compound; case; functional; remark; result
third transition state in the aqueous oxidation of the Ge-Ge bond of GeH2(OH)-GeH3 (a cluster model of germanium) by H2O2 with HCl; "3 further explicit waters, etchant at 1 mol/L, its parts already together, multistep oxidation; at this point: 2 Ge-O bonds form, Ge-Ge breaks and O-O breaks"; ωB97M-V/SMD//B3LYP-D4; probably too high, as this functional overestimates saddles with a long O-O bond; "Wiberg bond index of the Ge–Ge bond to the leaving group 0.69; central Ge atomic charge (IAO) 0.77 e; leaving Ge atom charge (IAO) 0.36 e; Ge-O WBO (bond being formed) 0.07"
first intermediate in the aqueous cleavage of the Ge-Ge bond of Ge(OH)2-Ge on an edge of a ten-atom cage cut from germanium and capped with H, as on a (100) face (a cluster model of germanium) by OH⁻; "3 further explicit waters, etchant at 1 mol/L, associative path; at this point: adduct"; ωB97M-V/SMD//B3LYP-D4; -; "Wiberg bond index of the Ge–Ge bond to the leaving group 0.90; central Ge atomic charge (IAO) 0.97 e; leaving Ge atom charge (IAO) 0.00 e"